We ran PBEsol on B2Mo5Si T2 phase (P = 5 GPa) and found that its electronic density of states near the Fermi level (within about 0.4 eV) is 0.608 states/eV per atom.

When B4Pt5 in #194 (at the lattice parameters of Rh5B4) is calculated with PBEsol, the electronic density of states near the Fermi level (within about 0.4 eV) is 0.378 states/eV per atom.

We ran PW91 on Mo3S8Ti in #187 and found that its electronic density of states near the Fermi level (within about 0.4 eV) is 0.127 states/eV per atom.

When AlSn3V12 in #47 is calculated with r2SCAN (remark: doubtful), the electronic density of states near the Fermi level (within about 0.4 eV) is 1.151 states/eV per atom.

When C4Ge3Si7 in #160 (P = 0.5 GPa) is calculated with SCAN, the electronic density of states near the Fermi level (within about 0.4 eV) is 0.239 states/eV per atom.

When PbSe3Tl2 in #12 is calculated with rSCAN, the electronic density of states near the Fermi level (within about 0.4 eV) is 0.403 states/eV per atom.

When MnB4 in Immm (no spin) is calculated with r2SCAN, the electronic density of states near the Fermi level (within about 0.4 eV) is 0.287 states/eV per atom.

When HfSn3Se8 in Cmmm (at 1.5 GPa) is calculated with r2SCAN, the electronic density of states near the Fermi level (within about 0.4 eV) is 0.313 states/eV per atom.